Calculated properties

In4Ga2As5Sb [P1], neutral Ga vacancy (site 2 of 2), 24-atom cell; LDA; computed gap between filled and empty levels 0.000 eV
In4Se3S [#6], free-standing 2D crystal, 1-layer; N12 (remark: doubtful); ionization energy 5.84 eV
LaNiSiN [P4/nmm], (100) surface, 5.7 Å film; LDA; work function 3.23 eV
CaPdF5 [#15], O_F center (site 1 of 3), x_O = 10%; r²SCAN (remark: doubtful: the cells may be in different spin or electronic states, so their differences needn't come from the stated change); mean distance from the doped site to its 3 nearest neighbours 2.082 Å; change in volume per atom -9.259 %
scheelite-type LuVO4, (101) face, film 13.5 angstroms in thickness; r²SCAN; electron affinity 3.22 eV
Ga8PAs7 [P2], In substituting for Ga (site 3 of 4), 1 in 16; vdW-DF-C09; computed widest gap near the Fermi level 0.570 eV; computed gap between filled and empty levels 0.570 eV
InSbTe4 [#12], (100) face, film 11.1 angstroms in thickness; r²SCAN (remark: doubtful: it includes the strain energy of another functional's geometry); surface energy 0.11 J/m2
BaCaTe4 [#125], (100) face, film 13.8 angstroms in thickness; N12; electron affinity 3.36 eV
Ca2Pd2Ag [#12]; r2SCAN+D3(BJ); density of states within about 0.4 eV of the Fermi level 0.325 states/eV per atom
AgCuHgSiS4 [I-4], (100) surface, 11.0 Å film; PBEsol; computed band gap 0.00 eV
Li2B2SeS3 [C2]; r2SCAN+D3(BJ) (remark: doubtful: it includes the strain energy of another functional's geometry); energy of mixing from LiBSe2 and LiBS2 in the I-42d structure 2.268 meV/atom
Mo2S3Te [#164], Se_Te center, 1 out of 6; evGW0@r2SCAN; computed widest gap near the Fermi level 0.624 eV; computed gap between filled and empty levels 0.624 eV
InAl4P5 [#119], V_In^{0} center, relative to the pure elements, supercell of 50 atoms; PBEsol; defect formation energy 3.90 eV
MnFeCo3Ni3 [Pmmm]; r2SCAN+rVV10; density of states within about 0.4 eV of the Fermi level 0.690 states/eV per atom; spin polarisation near the Fermi level -55.12 %; largest spin moment on one atom 3.522 μB
LaY3Lu2N6 [#5]; HSE06 (remark: doubtful: it includes the strain energy of another functional's geometry); energy of mixing from LaY5N6 and LaLu5N6 in the C2/m structure 2.497 meV/atom
AuGaS2 [#166], (11-20) face, film 5.4 angstroms in thickness; PBEsol (remark: doubtful: the cell's symmetry or starting geometry may have kept it from a lower structure); ionization energy 5.82 eV
CaNbO3 [R3c]; PBEsol+DMFT; largest lasting moment of a d shell in the paramagnet 0.242 μB; largest instantaneous moment of a d shell 1.498 μB
ZrTi3C2Se2 [#156], V_Ti^{0} center (site 2 of 3), relative to the pure elements, supercell of 32 atoms; OFR2 (remark: doubtful: it includes the strain energy of another functional's geometry); defect formation energy 4.17 eV
NaRuBi2O6 [#14], (001) face, film 16.0 angstroms in thickness; PBEsol (remark: not the ground state; doubtful: two programs disagree under PBEsol); net moment 0.27 μB/atom
Na3Ca3InP4 [#186], V_Ca^{0} center, 44 atoms/cell; HSE06; computed gap between filled and empty levels 0.000 eV
MgZnO2 [#65], N_O center (site 3 of 4), 1 out of 12; r²SCAN; substitution energy 5.06 eV
ZrF4 [#14]; HSE06; computed band gap 7.84 eV
TiPd3 [#139], V_Ti^{0} center, supercell size: 32 atoms, chemical potential limit: Pd-rich; HSE06 (remark: doubtful: it includes the strain energy of another functional's geometry); defect formation energy 1.17 eV
Nb2WSi3Ge3 [#5]; PET-OMAD-S (machine-learned potential); transverse speed of sound in a polycrystal 3.722 km/s; elastic Debye temperature 499.9 K